First-principles data

compound & symmetry & case & theory & shortest Pt–Te bond length, q = 0 [Å] \\
\hline
2H-MoTe2 & P63/mmc & interstitial Pt & DD-RSH-CAM & 2.51 \\